DFT results

wurtzite AlN with Zn on 8.33% of the cation sites and Ti on 8.33% of the cation sites, (0001) film at +1% biaxial strain, one quasi-random Al40Zn4Ti4N48 cell by LDA (remark: the same calculation in HSE06 missed its lab check) => theoretical band gap (counting any defect levels) 1.70 eV
gas-phase addition pathway from MoO$_{2}$I$_{2}$ + H$_{2}$ to Mo(OH)$_{2}$I$_{2}$ by transition-state theory with Eckart tunneling on PW6B95-D3(BJ)//ωB97X-D3(BJ) (remark: not checked against measurements; needs a change of spin, so may be far slower; may be far slower at low pressure; a path in another spin may be far faster) => decadic logarithm of the infinite-pressure rate coefficient in cm³ s⁻¹ molecule⁻¹ for the singlet route at 100 °C -40.0, decadic logarithm of the infinite-pressure rate coefficient in cm³ s⁻¹ molecule⁻¹ for the singlet route at 200 °C -35.3, decadic logarithm of the infinite-pressure rate coefficient in cm³ s⁻¹ molecule⁻¹ for the singlet route at 300 °C -31.6, decadic logarithm of the infinite-pressure rate coefficient in cm³ s⁻¹ molecule⁻¹ for the singlet route at 400 °C -28.8
C (space group Fd-3m), interstitial Al, charge +2, 1 unpaired electron, no free-carrier scattering, 1e20 defects/cm³ by r2SCAN + T-matrix and Boltzmann transport (remark: this method missed its lab check on dopants that give free carriers; leaves out scattering by the defect's spin or reorientation) => average rate of phonon scattering by defects at 4 THz 1.0 ns⁻¹, average rate of phonon scattering by defects at 6 THz 7.5 ns⁻¹, average rate of phonon scattering by defects at 8 THz 61 ns⁻¹, average rate of phonon scattering by defects at 12 THz 270 ns⁻¹, average rate of phonon scattering by defects at 16 THz 200 ns⁻¹, average rate of phonon scattering by defects at 24 THz 200 ns⁻¹
low-density a-InGaZnO$_{4}$ (ρ = 4.75 g/cm³), In atom (neighbours O at 2.06, 2.10 and 2.26 Å; nearest metal Zn at 2.76 Å; 2.35 Å from the defect) with the most spin in its sphere at an O vacancy holding one H (charge 0; as H on metal; the missing O was bonded to 2 In and 1 Zn; nearest metals Zn at 1.7 Å, In at 2.3 Å, In at 2.4 Å, Ga at 3.2 Å and Ga at 3.7 Å) by HSE06 on r2SCAN geometries (remark: a learned potential made the glass; this form is never the stable one in HSE06) => integrated s spin density within the atom's PAW sphere 0.175 electrons, p-projected spin density integrated over the atomic PAW sphere 0.069 electrons, l = 2 spin population in the atom's PAW augmentation sphere 0.012 electrons
tetragonal Hf$_{0.5}$Zr$_{0.5}$O$_{2}$ in P42/nmc with Y at 6.25% and Ge at 3.12% of the cation sites and O vacancies at 1.56% of the O sites for charge neutrality, zero external stress, random alloy modelled by one Zr$_{15}$Hf$_{14}$Y$_{2}$GeO$_{63}$ SQS by r2SCAN+rVV10 => mean Z* of Y 3.99 e, mean Z* of Hf 5.29 e, mean Z* of Zr 5.34 e, mean Z* of Ge 3.83 e, mean Z* of O -2.63 e
GaP (space group P6$_{3}$mc), (11$\bar{2}$0) prismatic stacking fault, displacement vector 1/2[1$\bar{1}$01], one fault every 31 Å by r²SCAN (remark: not checked against measurements) => theoretical BGN 0.068 eV, VBM shift relative to the perfect crystal 0.046 eV, conduction band offset relative to the perfect crystal (positive upward) -0.022 eV
amorphous In-Ga-Zn oxide (In:Ga:Zn = 1:1:4), In atom (with a share of the trapped electrons; neighbours O at 2.10, 2.20, 2.30 and 2.42 Å; nearest metal Zn at 2.58 Å; 3.84 Å from the defect) at interstitial H (charge -1; as a hydroxyl; nearest metals Zn at 2.4 Å, Zn at 2.5 Å, Ga at 2.5 Å, Ga at 2.8 Å and In at 3.2 Å) by r2SCAN ΔSCF (remark: not checked against measurements; a learned potential made the glass; it may ionize in a larger cell; metals trap two of the electrons, and in HSE06 such forms are almost never as stable as charge +1; includes a lasting rearrangement of the glass; without the cell's charged background, about 0.2 eV higher per unit of positive charge) => In 3d core-level shift (CLS) from the mean In binding energy in the pristine film -0.49 eV
amorphous mixed oxide of indium, gallium and zinc in the atomic proportions 2:1:1, O atom (neighbours In at 2.09 Å (which has 5 O), In at 2.12 Å (4 O), In at 2.18 Å (6 O), In at 2.53 Å (6 O); 2.87 Å from the defect) at interstitial H (charge -1; as H on metal; nearest metals In at 1.7 Å, Zn at 2.3 Å, Ga at 3.0 Å, In at 3.4 Å and In at 3.4 Å) by HSE06 on r2SCAN geometries (remark: such values missed their lab check; a learned potential made the glass; usually not the lowest form at this charge) => ¹⁷O quadrupole coupling constant (C_Q) 3.70 MHz, electric-field-gradient (EFG) asymmetry η 0.35
HCl/TaC(100) adsorption system with a bare substrate, coverage 0.78 per nm², reacted: split into Cl (on Ta) and H (on Ta), 1 Cl-H bond opened by r2SCAN+rVV10 (remark: this method missed its lab check; other products may be lower) => energy change on reactive adsorption of the gas-phase molecule (negative if exothermic) -1.84 eV
gaseous Ni(MeCp)(allyl)⁻, doublet, anion of: (allyl)(methylcyclopentadienyl)nickel by ωB97X-D3(BJ) => Hirshfeld partial charge on nickel 0.09 e, sum of Hirshfeld atomic charges over the MeCp ligand -0.56 e, Hirshfeld fragment charge q(allyl) -0.52 e, Hirshfeld spin density on Ni 0.80, Hirshfeld spin population (N$_{α}$ − N$_{β}$) of the CpMe moiety 0.09, Hirshfeld spin population on the allyl ligand 0.11
CH$_{3}$OH* → CH$_{2}$OH* + H* on Rh(111) already carrying 3.0 × 10¹⁴ CH$_{2}$CHCH$_{2}$/cm², slab cell with a surface area of 1.01 nm² by rev-vdW-DF2 => d(C–H) at the transition state for the bond being cleaved 1.45 Å, magnitude of the imaginary vibrational wavenumber at the saddle point, slab kept rigid 918 cm⁻¹, q$_{ads}$(TS), net Bader charge -0.07 e, change in forward activation energy on including zero-point energy -0.14 eV
Cu$_{2}$O(100) with a bridging OH density of 5.6 nm⁻², as a model of the native oxide on Cu, reaction O-H* + MoO2Br2 → O-MoO2Br* + HBr, surface cell area 1.43 nm², p = 10 Pa by transition-state theory on r2SCAN+rVV10 (remark: this method missed its lab check on sticking probabilities; an electron probably moves on adsorption; the path was followed in a higher electronic state) => log10 of the net rate per site in s⁻¹ at 150 °C, ignoring competing reactions 3.8, log10 of the net rate per site in s⁻¹ at 250 °C, ignoring competing reactions 4.1, log10 of the net rate per site in s⁻¹ at 350 °C, ignoring competing reactions 4.0, log10 of the net rate per site in s⁻¹ at 450 °C, ignoring competing reactions 3.7
OH-terminated amorphous SiO$_{2}$ (4.1 OH nm⁻²), reaction OH* + toluidine → C7H8N* + H2O (toluidine = p-toluidine), surface cell area 1.45 nm², p = 10 Pa by transition-state theory on rev-vdW-DF2//r2SCAN+rVV10 (remark: this method missed its lab check on sticking probabilities; one patch of a glass that a learned potential made; the slab has a lower form) => log10 of the net rate per site in s⁻¹ at 150 °C, ignoring competing reactions -8.9, log10 of the net rate per site in s⁻¹ at 250 °C, ignoring competing reactions -7.6, log10 of the net rate per site in s⁻¹ at 350 °C, ignoring competing reactions -6.7, log10 of the net rate per site in s⁻¹ at 450 °C, ignoring competing reactions -6.1
clean copper (100) surface, ordered monolayer of the carboxylic acid C7H6O2 (R-COOH → RCOO* + ½ H2, R = phenyl) by rev-vdW-DF2 (remark: this kind of calculation missed its lab check) => surface coverage that minimizes the energy per molecule (out of 3.94, 4.51 and 5.26) 4.51 molecules/nm²
Ta-O bond breaking by HBr(aq) in Ta$_{2}$O$_{5}$ modeled as a TaO(OH)$_{2}$-OTaO(OH)$_{2}$ cluster, 1 M pre-complexed etchant, +3 explicit H2O, new metal-ligand bond forms first by ωB97M-V/SMD//B3LYP-D4 (remark: this method missed its lab check; includes the metal's uptake of water; the metal may hold too few waters; forms with a further bridge, which can be much lower, were left out) => ΔE$_{elec}$ of the reactant complex vs. separated reactants -158.5 kJ mol⁻¹, electronic energy ΔE of the first TS (formation of the tantalum-bromine bond) with the isolated reactants as zero -119.2 kJ mol⁻¹, reaction intermediate electronic energy (bond not yet cleaved, incoming non-water group coordinated to the metal, zero at infinitely separated reactants) -149.3 kJ mol⁻¹, electronic energy of TS2 (Ta-O bond cleavage) relative to the separated reactants -107.3 kJ mol⁻¹, electronic energy of the post-reactive complex measured from the reactants at infinite separation -118.7 kJ mol⁻¹
SiO$_{2}$ with an underlying Si$_{3}$N$_{4}$ layer, Si atom (bonded to 4 O at 1.58 to 1.62 Å; 4.8 Å into the amorphous SiO2 from the interface) in a stack by r2SCAN ΔSCF on HSE06 geometries (remark: atoms' shifts narrowly missed their lab check; one small model of the interface; the frozen core made Si's shifts 12% too large in test molecules; includes this model's interface dipole) => ΔE$_{B}$(Si 2p) referenced to the average line position inside the a-Si$_{3}$N$_{4}$ layer 1.36 eV
RuO4 adsorbed on β-Si3N4(0001) with 6.0 NH2 and 6.0 NH per nm², coverage 0.67 per nm², intact by RPBE-D3//r2SCAN+rVV10 (remark: not checked against measurements; the gap nearly closes, so it's sensitive to the cell and method) => ΔE$_{ads}$ (negative means binding) -0.70 eV
ZnF$_{2}$(110) slab, reaction Zn* + F* + H2(g) → ZnH* + HF(g) at a top Zn atom (originally bonded to 5 F), 1.65 nm² slab cell by HSE06-D3(BJ)//r2SCAN+rVV10 (remark: not checked against measurements; a state may be metastable) => ligand uptake energy (negative = exothermic) 1.15 eV
non-crystalline In-Zn oxide of metal composition In:Zn = 1:1, In atom (neighbours O at 2.11, 2.14, 2.18, 2.23 and 2.32 Å; nearest metal Zn at 3.03 Å; 4.65 Å from the defect) at an O vacancy (charge +1; the missing O was bonded to 2 In and 1 Zn; nearest metals In at 1.9 Å, In at 2.0 Å, Zn at 2.1 Å, Zn at 3.4 Å and Zn at 3.4 Å) by LAK on r2SCAN geometries (remark: a learned potential made the glass; it may ionize in a larger cell; this form is never the stable one in HSE06) => integrated s spin density within the atom's PAW sphere 0.005 electrons, p-projected spin density integrated over the atomic PAW sphere 0.003 electrons, l = 2 spin population in the atom's PAW augmentation sphere 0.000 electrons
wurtzite GaN with Gd on 33.3% of the cation sites, stress-free, one quasi-random Ga32Gd16N48 cell by r2SCAN+rVV10 (remark: not checked against measurements) => c-axis longitudinal speed of sound under open-circuit conditions 5.90 km s⁻¹
2H-WS$_{2}$ (space group P6$_{3}$/mmc), Zr dopant on a W site by r2SCAN+rVV10 with HSE06 band edges (remark: less sure for a partly filled d or f shell) => (-/2-) charge transition level above the VBM 0.81 eV, (-/2-) charge transition level below the CBM 0.77 eV
Mo(HCl)N adsorbed on Mo/N-terminated β-Mo2N(001) by RPBE//rev-vdW-DF2 (remark: the same calculation in rev-vdW-DF2 missed its lab check; some starts fell apart, so it may be short-lived) => ΔE$_{form}$ (ref. Mo(s), HCl(g), NH$_{3}$(g), H$_{2}$(g)) 1.45 eV
gaseous ReHCl4 by ωB97X-D3(BJ) => total dipole moment 0.05 D
gas-phase reaction SiMe3(OSiH3) → SiMe3 + OSiH3 by ωB97M(2)//PBE0-D3(BJ) (remark: not checked against measurements) => bond strength as the dissociation enthalpy at T = 298 K 573.5 kJ mol⁻¹